{"formula": "low-density amorphous InGaZnO4 (5.24 g/cm³)", "case": "Zn atom (bonded to 3 O at 1.86 to 2.01 Å), defect-free quenched configuration #1", "xc": "HSE06 on r2SCAN geometries", "remark": "such values missed their lab check; a learned potential made the glass", "quadrupole coupling C_Q of ⁶⁷Zn [MHz]": 47.4}